Computed values

| Compound | Symmetry | Method | Result |
|---|---|---|---|
| TiAgAl2 | Fm-3m | r2SCAN | volume 16 Å³/atom |
| ZnSnBi2 | I-42d | r2SCAN | volume 35 Å³/atom |
| Sc2InAl3N6 | P-3m1 | GAM | static dielectric constant 42 |
| CsKS | F-43m | MACE-MPA-0+D3(BJ) (machine-learned potential) | formation energy -1.1 eV/atom |